[r²SCAN] Pb2CrWO6 (Fm-3m), +1.6% uniaxial strain along [110]: density = 9.972 g/cm3, average distance from each atom to its closest neighbor = 2.129 Å, shortest O nearest-neighbour distance = 1.955 Å, maximum first-shell bond length around oxygen = 2.001 Å, mean transverse strain ε_trans = -0.514 %
[r2SCAN+D3(BJ)] C12H12Cl4N2Pt (P-1, #2): density = 2.439 g/cm3, average distance from each atom to its closest neighbor = 1.295 Å, a-axis length = 6.747 Å, b-axis length = 7.134 Å, c lattice constant = 8.126 Å, mean bond length between the Pt site and its 4 nearest neighbours = 2.317 Å